Simulation summary

According to DD-RSH-CAM, Nb replacing Al (Nb_{Al}) in YAG garnet (Wyckoff 16a site, 6-fold coordinated by O, mean neighbour distance 1.92 Å) has a nearest-neighbor Nb-O distance (charge state -1) of 2.19 Å, a Δr(Nb) from the lattice site, q = -1 of 0.02 Å, a nearest-neighbor Nb-O distance (charge state -2) of 2.15 Å and a Δr(Nb) from the lattice site, q = -2 of 0.23 Å.
At the r2SCAN level, Nb on La's site in cubic La2O3 [Ia-3] (on the 24d site with 6 O neighbours at a mean 2.45 Å) shows a nearest-neighbor Nb-O distance (charge state -1) of 1.98 Å, a Δr(Nb) from the lattice site, q = -1 of 0.78 Å, a nearest-neighbor Nb-O distance (charge state -2) of 1.97 Å and a Δr(Nb) from the lattice site, q = -2 of 0.77 Å.
According to HSE06, Nb replacing Zn (Nb_{Zn}) in ZnMgO2 [Pmc2_1] (alloy with ordered site occupancies) has a nearest-neighbor Nb-O distance (charge state +3) of 1.85 Å, a Δr(Nb) from the lattice site, q = +3 of 0.08 Å, a nearest-neighbor Nb-O distance (charge state +2) of 1.91 Å, a Δr(Nb) from the lattice site, q = +2 of 0.24 Å, a nearest-neighbor Nb-O distance (charge state +1) of 2.02 Å and a Δr(Nb) from the lattice site, q = +1 of 0.31 Å.
According to r2SCAN, Nb replacing Dy (Nb_{Dy}) in C-type dysprosia (Wyckoff 8a site, 6-fold coordinated by O, mean neighbour distance 2.28 Å) has a nearest-neighbor Nb-O distance (charge state 0) of 2.19 Å, a Δr(Nb) from the lattice site, q = 0 of 0.00 Å, a nearest-neighbor Nb-O distance (charge state -1) of 2.31 Å and a Δr(Nb) from the lattice site, q = -1 of 0.01 Å.